According to rev-vdW-DF2, trigonal W2TiS2Se4 (space group P3m1, #156) (-2.4% uniaxial strain along [11-20]) has a density of states N(E) averaged over approximately EF ± 0.2 eV of 0.261 states/eV per atom, a total energy per atom referenced to zero strain of 6.392 meV atom⁻¹ and a σ (uniaxial, tension positive) of -4.217 GPa.

At the PBEsol level, cubic Ta-Sn compound Ta3Sn (space group Pm-3n, #223) (+2% biaxial strain in the (110) plane) shows a density of states N(E) averaged over approximately EF ± 0.2 eV of 1.043 states/eV per atom, a total energy per atom referenced to zero strain of 7.787 meV atom⁻¹ and an average in-plane stress (σxx + σyy)/2 (tensile > 0) of 3.692 GPa.